According to r²SCAN, one extra H2O molecule (intact or dissociated into two OH groups) in a-InGaZnO₄ (cooling rate 3 K/ps) (charge 0, as two hydroxyls, with O bonded to Ga at 1.92 Å, Zn at 1.96 Å, and O bonded to Ga at 1.92 Å, Zn at 2.06 Å, In at 2.28 Å) (remark: a learned potential made the glass) has a highest harmonic vibrational frequency of the defect atoms (host fixed) of 3499 1/cm and a Bader charge averaged over those O atoms of -1.30 e.